Computed values

1. amorphous SiO2 bearing 4.1 fluorine atoms per square nanometer, F atom (bonded to Hf; one of 4 alike) of intact adsorbed HfF4, coverage 0.69 per nm²: r²SCAN on r²SCAN+rVV10 geometries (remark: one small patch, and a learned potential made the glass; the surface is metastable, as it has a lower form) Bader charge of F (ground state) -0.72 e, Bader charge of F (with the core hole, counting its charge) 0.02 e, adsorbate's gain of Bader electrons with the core hole (which overstates the charge transfer) 0.10, range of the initial-state F 1s shifts over the like atoms (highest less lowest) 0.08 eV
2. an As vacancy with added O near the interface of Al2O3 on As-terminated In0.5Ga0.5As(001), 1.1 Å into the In0.5Ga0.5As from interface 1, the upper As-terminated (001) face of In0.5Ga0.5As against Al2O3: DFT-r2SCAN (remark: one site in one model; includes a wider rearrangement of the stack; not checked against measurements) binding energy (positive if bound) relative to a free O atom (charge -1 before and after) 7.48 eV
3. Sb at the Cu(111)/Ta2N(0001) coincidence interface (trigonal Ta2N, Ta-terminated), one solute atom per 0.72 nm², matched at 13:9 surface cells, rotated by 13.9°, Ta2N strained by -1.2% and -1.2%: DFT-PBEsol (remark: the same calculation in r2SCAN missed its lab check; an idealized interface, with no sites tried inside the Ta2N; the conductor would break within itself first) Rice-Wang change in the work of separation per solute atom (negative if embrittling) (solute on the Ta2N fracture surface) -2.33 eV
4. beta-silicon nitride, magnesium–titanium complex (Mg_Si–Ti_Si), net spin 0 μB at charge 0 and 1 μB at charge -1, in a metastable form at charge -1: DFT-r2SCAN (remark: the spin is unsure; such energies were too low in their lab check) vertical emission energy if radiative (electron capture at charge 0) 1.60 eV, vertical photoionization energy (hole release from charge 0) 3.39 eV
5. Sn on Si's site near the interface of Si4O5N2 on Si(001), 1.2 Å into the amorphous Si4O5N2 from interface 2, at a site bonded to 1 N + 3 O: HISS (remark: one site in one model; one charge is only metastable; includes a wider rearrangement of the stack; the same calculation in HSE06 missed its lab check) transition level above valence band of Si (0/-1) 3.46 eV, transition level above valence band of Si (0/-2) 2.28 eV
6. glassy La2Si2O7, reaction Si-O + H2S → Si-SH + H-O of one molecule with one Si-O bond, at one 1.61 Å bond picked for a low transition state, with the attacked Si bonded to 4 O, and the leaving O to 1 Si and 2 La at angles of 99° and 109° to the bond: rev-vdW-DF2 on r²SCAN+rVV10 geometries (remark: barely checked against measurements; a learned potential made the glass; other bonds change too; probably about 0.2 eV too low, to judge by coupled cluster on molecules; the search is unsure in glasses with a metal; includes the molecule's move from another atom, where it may react more easily; the attacked bond doesn't fully break) activation barrier (from the molecule's lowest state beside the bond) 0.50 eV
7. dissociation of adsorbed SiClI3 into adsorbed SiI3 and Cl on Mo/Si-terminated tetragonal MoSi2(110): rev-vdW-DF2 Cl-Si distance in the transition state (breaking bond) 3.60 Å, magnitude of the transition state's imaginary frequency (rigid slab) 23 cm-1, net Bader charge on the adsorbate in the transition state -0.87 e, zero-point correction to the forward barrier -0.01 eV
8. clean amorphous HfO2 surface, C atom (in C5H7O2; bonded to O and 2 C; one of 2 alike) of reacted acetylacetone (enol) (split into C5H7O2 (on Hf) and H (on O)), coverage 0.84 per nm²: HSE06 ΔSCF on r²SCAN+rVV10 geometries (remark: its lab check passed, but had no case like this; one small patch, and a learned potential made the glass; other products may be lower; less sure, as electrons probably drifted into a level that the hole pulls down) core-level C 1s binding energy (from the vacuum level of the adsorbate-free surface, calibrated to one measured line) 293.27 eV
9. amorphous ternary oxide containing gallium and zinc in a mole ratio of 2 to 1, Ga atom (bonded to 5 O at 1.86 to 2.04 Å), defect-free, quenched sample 7: r²SCAN with semicore states (remark: such values missed their lab check; a learned potential made the glass) quadrupole coupling C_Q of ⁷¹Ga -21.5 MHz
10. orthorhombic silicon carbodiimide nitride (space group Aea2), interstitial ruthenium (Ru_i): DFT-HSE06 (remark: a lower state may be missing; less sure for a partly filled d or f shell; a charge may not be stable; the carriers may be the host's own; the host's gap may be too narrow; this method missed its lab check) transition level above valence band (+3/+2) 0.07 eV, transition level below conduction band (+3/+2) 5.71 eV, transition level above valence band (-2/-3) 5.18 eV, transition level below conduction band (-2/-3) 0.60 eV, transition level above valence band (-3/-4) 5.21 eV, transition level below conduction band (-3/-4) 0.57 eV
11. ZB AlN:Si,C (8.33% of cations replaced by Si, 8.33% of anions by C), stress-free, one quasi-random Al44Si4C4N44 cell: DFT-r2SCAN (remark: not checked against measurements) lattice constant a 4.370 Å
12. cubic CuBe (space group Pm-3m), in tension along [111], other stresses relaxed: DFT-PBEsol (remark: the same calculation in r2SCAN missed its lab check; in r2SCAN an instability sets in before the peak) ideal tensile strength (first peak of the true stress) 27.4 GPa
13. single H trapped at an O vacancy in amorphous In–Sc–O with an In:Sc cation ratio of 5:1, Fermi level at the conduction band minimum, against ½O2 and ½H2: HSE06 (relaxed in HSE06) (remark: a learned potential made the glass; not checked against measurements; some of its traps are shallow in r2SCAN, and may ionise in a larger cell; at some sites another trap is over 1 eV lower) standard deviation over sites of the formation energy (charge -1) 0.57 eV
14. diffusion of the pair of substitutional Mg and a vacancy on Si sites along the coincidence interface of tetragonal MoSi2(110) with Ti-terminated TiN(111), matched at 4:9 surface cells, rotated by 0.1°, TiN strained by 0.9% and 0.6%: DFT-PBEsol (remark: the same calculation in r2SCAN missed its lab check; an idealized interface) migration barrier (along [-111]) 2.09 eV, migration barrier (in the plane, perpendicular to [-111]) 2.09 eV, migration barrier in the easiest direction minus the bulk's 1.25 eV
15. N2O* → N2* + O* on Mo(110) precovered with 1.8 CH2CHCHCH2/nm², 1.12 nm² cell: harmonic transition-state theory on r²SCAN+rVV10//rev-vdW-DF2 (remark: the same calculation in rev-vdW-DF2 missed its lab check on clean surfaces' barriers; the layer has a lower arrangement that the search missed; the layer rearranges into a higher form than its reference, and a lower one may exist; no saddle, as the path falls straight to the products) log10 of the backward rate constant in s⁻¹ (300 °C, per site at unit coverages) -19.4, log10 of the reaction probability per collision from the gas (300 °C, if the layer doesn't block it) 0.0
16. ZnTe (F-43m) with Na on 6.25% of the Zn sites (1.1×10²¹ cm⁻³), periodic array of neutral dopants, at the undoped r2SCAN+rVV10 lattice, no spin-orbit coupling: HSE06 on r²SCAN geometries (remark: this method missed its lab check) computed change in the band gap on doping (between the host-like band edges) 0.028 eV
17. surface reaction Ti(CH3)Cl3* + H* → TiCl3* + CH4* on the Al-terminated Al3Ti(110) surface: rev-vdW-DF2 (remark: this method puts whole depositions too far uphill) reaction energy (each species adsorbed separately) -0.11 eV
18. cubic tantalum (space group Im-3m), in tension along [111], other stresses relaxed: DFT-PBEsol (remark: past the first instability in r2SCAN) true tensile stress (at 20% tensile strain) 22.4 GPa
19. solid Zr(C11H19O2)4 (C11H19O2 has SMILES CC(C)C(=O)C=C([O-])CC(C)(C)C), molecular crystal, space group C2/c, 2 formula units per primitive cell, hypothetical packing copied from the Hf analogue: r²SCAN-D4//rev-vdW-DF2 (remark: the same calculation in rev-vdW-DF2 missed its lab check on differences between like compounds; melting and decomposition are ignored; this method overstates metal-organics' vapor pressures, on average over tenfold; a very soft mode may overstate the entropy and pressure) log10 of the vapor pressure in Pa (25 °C) -7.3, log10 of the vapor pressure in Pa (200 °C) 3.5, log10 of the vapor pressure in Pa (250 °C) 5.3, log10 of the vapor pressure in Pa (300 °C) 6.7, sublimation temperature at a vapor pressure of 1 Torr 439 K
20. conversion of [Cd(C2H8N2)(H2O)4]²⁺ to [Cd(C2H8N2)2(H2O)2]²⁺ in water with uptake of one C2H8N2 and loss of 2 H2O, ligand, in any protonation state: ethylenediamine: r²SCAN-D4/SMD//B3LYP-D4 with no outer waters (remark: the same calculation in ωB97M-V/SMD missed its lab check; the method's mean absolute error on like measurements is 10.1 log units) log10 of the binding constant at 25 °C 9.5
21. α-gallium nitride, interstitial ruthenium (Ru_i), charge +1, spin 1/2, about Cs symmetry, nucleus: Ga with 4 N at 1.93 to 1.95 Å, 3.93 Å from the atom with the most spin: r²SCAN on HSE06 geometries (remark: this charge is never the stable one; the isotropic part lacks core polarization; in a test radical the isotropic part was over 25% off the all-electron value) isotropic ⁶⁹Ga hyperfine coupling a 52.8 MHz, axial ⁶⁹Ga hyperfine coupling b (A∥ = a + 2b) 4.55 MHz
22. bare Cu2O (111) substrate, B atom (in B2H6; bonded to 4 H, and to Cu of the surface) of reacted B2H6 (rearranged), coverage 0.81 per nm²: r²SCAN ΔSCF on r²SCAN+rVV10 geometries (remark: not checked against measurements; another termination may be more stable; the surface is metastable, as it has a lower form; includes a rearrangement of the slab; other products may be lower) core-level B 1s binding-energy shift (relative to B bonded to 4 H and B in gaseous B2H6) -3.10 eV, initial-state part of the B 1s shift (relative to B bonded to 4 H and B in gaseous B2H6) -0.42 eV, final-state (screening) part of the B 1s shift (relative to B bonded to 4 H and B in gaseous B2H6) -2.68 eV
23. In-Ga-Zn oxide (amorphous, 2:2:1 metal atomic ratio), O atom (neighbours In at 2.02 Å (which has 5 O), In at 2.11 Å (6 O), In at 2.15 Å (6 O)), defect-free, quenched sample 8, 1 eV broadening, energy scale calibrated to ZnO's measured peak: r²SCAN with half a core hole (remark: such values missed their lab check; a learned potential made the glass) onset of the O K-edge absorption (where the cross-section reaches 0.25 Mb) 530.90 eV, centroid of the O K-edge absorption (over 528 to 548 eV) 538.15 eV, peak energy of the O K-edge absorption (1st of 3 peaks) 533.5 eV, peak energy of the O K-edge absorption (2nd of 3 peaks) 537.7 eV, peak energy of the O K-edge absorption (3rd of 3 peaks) 543.9 eV
24. 4H-SiC (space group P63mc), P on Si's site next to vanadium (V, which isn't a vacancy) on Si's site, 4H polytype, charge +1, C1 symmetry, local vibrational mode: the only one, mostly of atoms other than the defect's P, in a phonon gap: DFT-r2SCAN (remark: its lab check passed, but had no case like this) harmonic wavenumber 683 cm-1, harmonic wavenumber (¹³C in place of ¹²C at a C 1.79 Å from the defect's P) 668 cm-1
25. ZB gallium arsenide, beryllium–vacancy complex (Be_Ga–V_Ga), net spin 0 μB at charge 0 and 1 μB at charge -1, in a metastable form at charge -1: DD-r²SCAN (remark: the same atoms are lower as another defect; the spin is unsure; may be a broken-symmetry spin state) mass-weighted displacement ΔQ between the charge states (0/-1) 3.92 amu^½ Å, largest displacement of an atom between the charge states (0/-1) 0.25 Å
26. monoclinic zirconia, aluminum–gallium complex (Al_Zr–Ga_Zr), charge -2, atom: Ga with 5 O at 1.92 to 2.06 Å, part of the defect: r²SCAN ΔSCF (remark: such values missed their lab check, which had only other elements) core-level Ga 2p binding-energy shift (relative to Ga on Zr's site at charge -1) -0.12 eV, initial-state part of the Ga 2p shift (relative to Ga on Zr's site at charge -1) -0.12 eV, final-state (screening) part of the Ga 2p shift (relative to Ga on Zr's site at charge -1) 0.00 eV
27. α-Al2O3(1-102) after hydroxylation, with 4.1 OH/nm² in terminal and 4.1 OH/nm² in bridging positions, surface Al atom (bonded to 5 O, and to O of the adsorbate; 1.7 Å below the adsorbate-free surface's top heavy atom) beside intact adsorbed acetic acid, coverage 0.82 per nm²: r²SCAN on r²SCAN+rVV10 geometries (remark: a bond of the surface opens) Bader charge of Al (ground state) 2.51 e, Bader charge of Al (with the core hole, counting its charge) 2.96 e
28. aqueous ZrF3-NH2, before any attack on the bond shown by the dash: B3LYP-D4/C-PCM Zr-N distance (bond to the leaving group) 2.019 Å
29. ferroelectric lithium tantalate (space group R3c), selenium incorporated on the oxygen sublattice (Se_O): r²SCAN with HSE06 band edges zero phonon line (hole capture at charge 0) 2.77 eV, relaxation energy (hole capture at charge 0) 1.04 eV, mean phonon energy (hole capture at charge 0) 55 meV, lower bound on the Huang Rhys factor (hole capture at charge 0) 18.9, classical barrier to nonradiative capture (hole capture at charge 0) 0.71 eV, emission width at 300 K (hole capture at charge 0) 0.64 eV
30. additional nickel atom in the amorphous WO3 matrix, charge +2, mean over cells: DD-PBE0 on r²SCAN geometries (remark: not checked against measurements; a learned potential made the glass) barrier to migrate 10 Å from its lowest site 1.91 eV
31. bcc niobium, vanadium–vacancy pair moving on the niobium sublattice, path: the lowest for long-range travel: RPBE (remark: an unconfirmed saddle; the same calculation in PBEsol missed its lab check) migration volume (positive if pressure raises the barrier) 2.0 Å³, slope of the migration barrier with tensile biaxial strain in the (110) plane (minimum over orientations) -65 meV/%, slope of the migration barrier with tensile biaxial strain in the (110) plane (maximum over orientations) 44 meV/%, slope of the migration barrier with tensile strain under uniaxial stress along [100] -6 meV/%
32. hexagonal lanthanum oxide, bismuth incorporated on the lanthanum sublattice (Bi_La), net spin 0 μB at charge 0 and 1 μB at charge -1, in a metastable form at charge 0: HISS (remark: one charge is never the lowest (negative U); such values missed their lab check) vertical photoionization energy (electron release from charge -1) 2.85 eV